With r2SCAN, we obtain for As substituting for Bi (site 3 of 3) in Y4SbBi3 (P2/c) (1 in 12) (remark: doubtful) a density of states within about 0.4 eV of the Fermi level of 0.113 states/eV per atom. Calculations on a neutral Fe vacancy (V_Fe) in cubic MgFe2 (Fd-3m) (24-atom cell) with HSE06 yield a density of states within about 0.4 eV of the Fermi level of 0.477 states/eV per atom, a spin polarisation near the Fermi level of -44.11 % and a largest spin moment on one atom of 3.169 μB. Calculations on a Ti substitutional on Hf (Ti_Hf) in hexagonal HfTa2AlC2 (P63/mmc) (12.5% Ti) with r2SCAN+SOC yield a density of states within about 0.4 eV of the Fermi level of 0.265 states/eV per atom. With r2SCAN, we obtain for a neutral Zn vacancy (V_Zn) in trigonal Hf2CuZn6 (P-3m1) (27-atom cell) a density of states within about 0.4 eV of the Fermi level of 0.604 states/eV per atom. Calculations on monoclinic SrCuGe2 (P21/m) with r2SCAN yield a density of states within about 0.4 eV of the Fermi level of 0.319 states/eV per atom. With HSE12s, we obtain for a Sb substitutional on P (Sb_P) (next to 3 Mo and 3 Ta) in hexagonal TaNbMo4P6 (P-6m2) (1 in 18) a density of states within about 0.4 eV of the Fermi level of 0.373 states/eV per atom. Calculations on a neutral Rh vacancy (V_Rh) (4-fold site) in tetragonal Rh5NiS8 (I-4m2) (28-atom cell) with HSE06 yield a density of states within about 0.4 eV of the Fermi level of 0.466 states/eV per atom. With PBEsol, we obtain for a Si substitutional on Pt (Si_Pt) in CuAu-I-type PtMn (1 in 16) (remark: doubtful: the run may have ended in a false, metastable or unconverged electronic or spin state) a density of states within about 0.4 eV of the Fermi level of 0.540 states/eV per atom and a largest spin moment on one atom of 3.467 μB. Calculations on B substituting for N in CaCo2Si2N (I4/mmm) (1 in 5) with HSE06 yield a density of states within about 0.4 eV of the Fermi level of 0.296 states/eV per atom. With HSE06, we obtain for a neutral Si vacancy (V_Si) (site 4 of 4) in monoclinic TaSi2C3 (Cm) (36-atom cell) a density of states within about 0.4 eV of the Fermi level of 0.125 states/eV per atom. Calculations on orthorhombic IrSn2Pb2 (Pnc2) with LAK yield a density of states within about 0.4 eV of the Fermi level of 0.436 states/eV per atom and an energy of mixing from IrSn4 and IrPb4 in the P4/nbm structure of 12.67 meV/atom. With PBEsol, we obtain for rhombohedral HfSc3Zn2Al6 (R3m) a density of states within about 0.4 eV of the Fermi level of 0.640 states/eV per atom and an energy of mixing from Sc2ZnAl3 and Hf2ZnAl3 in the R-3m structure of 10.43 meV/atom. Calculations on a Zn substitutional on Al (Zn_Al) in rhombohedral CuAlSe2 (R3m) (1 in 7) with r2SCAN yield a density of states within about 0.4 eV of the Fermi level of 0.157 states/eV per atom. With TM, we obtain for monoclinic Zr3FeSi3 (C2/m) a density of states within about 0.4 eV of the Fermi level of 0.525 states/eV per atom. With r2SCAN, we obtain for Cd substituting for Ag in Ca2Ag2Al3 (C2/m) (1 in 12) a density of states within about 0.4 eV of the Fermi level of 0.436 states/eV per atom. With HISS, we obtain for Ni substituting for Pt (4-fold site) in Y2Pt3ZnGa4 (C222) (1 in 9) (remark: doubtful: the cell isn't fully relaxed) a density of states within about 0.4 eV of the Fermi level of 0.344 states/eV per atom. With LDA, we obtain for a neutral Ga interstitial (Ga_i) in tetragonal Ga2Sn2Bi (I4/mmm) (25-atom cell) a density of states within about 0.4 eV of the Fermi level of 0.465 states/eV per atom. With r2SCAN, we obtain for a neutral Sr vacancy in Sr2AgCu3Sb4 (P-4m2) (40-atom cell) a density of states within about 0.4 eV of the Fermi level of 0.337 states/eV per atom. With HSE06, we obtain for a neutral Mo vacancy (site 2 of 4) in TaMo15 (Pm-3m) (32-atom cell) a density of states within about 0.4 eV of the Fermi level of 0.471 states/eV per atom. With SG4, we obtain for a neutral O interstitial (O_i) in hexagonal Ti5Sn3O (P63/mcm) (36-atom cell) a density of states within about 0.4 eV of the Fermi level of 0.680 states/eV per atom. With r2SCAN, we obtain for a neutral O interstitial (O_i) in orthorhombic MnO2 (Pnnm) (24-atom cell) a density of states within about 0.4 eV of the Fermi level of 0.063 states/eV per atom, a net spin moment of the cell of 0.000 μB and a largest spin moment on one atom of 2.690 μB. Calculations on a neutral Au-on-Pd antisite (next to 2 Au and 10 Pd) in Pd7Au2 (P-31m) (27-atom cell) with HSE06 yield a density of states within about 0.4 eV of the Fermi level of 0.963 states/eV per atom. With PBEsol, we obtain for cubic ZrNbCo4 (F-43m) a density of states within about 0.4 eV of the Fermi level of 1.369 states/eV per atom, a spin polarisation near the Fermi level of -7.46 % and a largest spin moment on one atom of 0.263 μB. With BEEF-vdW, we obtain for Sc4C2STe (Amm2) a density of states within about 0.4 eV of the Fermi level of 0.232 states/eV per atom. Calculations on a Sb substitutional on Pd (Sb_Pd) in tetragonal PdNiGe (P4/nmm) (1 in 8) with PBEsol yield a density of states within about 0.4 eV of the Fermi level of 0.401 states/eV per atom. Calculations on a neutral As vacancy (V_As) in tetragonal BaRu2AsP (I4mm) (25-atom cell) with HSE06 yield a density of states within about 0.4 eV of the Fermi level of 0.397 states/eV per atom. Calculations on Pd substituting for Ir (site 3 of 4) in Hf2ZrIr9 (P4/mmm) (11.1% Pd) with SCAN yield a density of states within about 0.4 eV of the Fermi level of 0.655 states/eV per atom. With MS-PBEl, we obtain for hexagonal Ru4Rh3 (P63/m) a density of states within about 0.4 eV of the Fermi level of 1.009 states/eV per atom. Calculations on In substituting for Ag in Sr3CaAg4 (P4/mmm) (1 in 16) with r2SCAN+SOC yield a density of states within about 0.4 eV of the Fermi level of 0.659 states/eV per atom. Calculations on a Se substitutional on Sb (Se_Sb) in monoclinic Ga3NPSb (C2) (1 in 5) with r2SCAN+SOC yield a density of states within about 0.4 eV of the Fermi level of 0.123 states/eV per atom. Calculations on a neutral Au vacancy (V_Au) (7-fold site) in hexagonal Au7Al3 (P63mc) (40-atom cell) with HSE06 yield a density of states within about 0.4 eV of the Fermi level of 0.244 states/eV per atom. With PBEsol, we obtain for a neutral Ba vacancy (site 2 of 3) in Ba3LaS4 (P2/c) (32-atom cell) a density of states within about 0.4 eV of the Fermi level of 0.233 states/eV per atom.